Calculated properties

rutile TiO2 (space group P42/mnm), Mn on Ti's site, charge -2, spin 5/2, about D2h symmetry, nucleus: Ti with 6 O at 1.87 to 1.99 Å, 3.56 Å from the atom with the most spin, mean of 4 alike by PBEsol on HSE06 geometries (remark: not checked against measurements) → ⁴⁷Ti quadrupolar coupling constant -24.3 MHz
tetragonal strontium titanate, rhodium substituting for titanium, charge 0, spin 1/2, about C1 symmetry, nucleus: Ti with 6 O at 1.87 to 2.04 Å, 3.95 Å from the atom with the most spin by HSE06 (remark: not checked against measurements; some of the distortion may be the host's own) → ⁴⁷Ti quadrupolar coupling constant 3.51 MHz, asymmetry parameter η 0.32
hafnon (hafnium silicate), aluminum substituting for silicon adjacent to titanium substituting for hafnium, charge 0, spin 1/2, about Cs symmetry, nucleus: Ti with 8 O at 1.93 to 2.31 Å, part of the defect, 2.12 Å from the atom with the most spin by PBEsol on HSE06 geometries (remark: not checked against measurements) → ⁴⁷Ti quadrupolar coupling constant 28.4 MHz